Calculated properties

Within r2SCAN ΔSCF on r2SCAN+rVV10 geometries, a Si atom (bonded to 2 C and 2 Cl) of intact adsorbed SiMe2Cl2 on bare Si(100), with buckled dimers (p(2×2)) (coverage 0.85 per nm²) (remark: not checked against measurements; at best metastable, as a reacted form is lower; less sure, as electrons probably drifted into a level that the hole pulls down) is found to have a core-level Si 2p3/2 binding-energy shift (relative to Si bonded to 2 C and 2 Cl in gaseous SiMe2Cl2) of -0.34 eV and a final-state (screening) part of the Si 2p3/2 shift (relative to Si bonded to 2 C and 2 Cl in gaseous SiMe2Cl2) of -1.57 eV.
A Si atom (in SiH3; bonded to 3 H, and to O of the surface) of reacted SiH4 (split into SiH3 (on O) and H (on Al)) on bare amorphous Al2O3 (coverage 0.90 per nm²) was studied in r2SCAN ΔSCF on r2SCAN+rVV10 geometries (remark: not checked against measurements; one small patch, and a learned potential made the glass; other products may be lower), where its Si 2p3/2 chemical shift referenced to the silicon atom bonded to 4 H in the free SiH4 molecule equals 0.26 eV, its initial-state part of BE(Si 2p3/2) − BE(2p3/2 of Si bonded to 4 H in SiH4 gas) equals 1.26 eV and its final-state term of ΔBE(Si 2p3/2) vs. gas-phase SiH4 (reference Si bonded to 4 H) equals -1.00 eV.